First-principles data

LDA run on Ga2NP (Cm), (010)-oriented surface, 7.0 Å thick film finished: electron affinity χ = 4.44 eV
TASK run on ThNI, freestanding sheet finished: electron affinity χ = 2.45 eV